According to PBEsol on r2SCAN+rVV10 geometries, an unsupported 6-cation-layer (100) slab cleaved from ferroelectric o-ZrO2 (Pca21) (polarization along c, 1×2 supercell, unpassivated, 1 Ce on Zr sites per 51 Å², in the surface cation layer) (remark: not checked against measurements) has an E_sol per Ce (fluorite CeO2 → monoclinic ZrO2) of -0.280 eV per Ce and a doping-induced change in the vacuum level difference (dopant-side surface minus opposite surface) of -0.20 eV.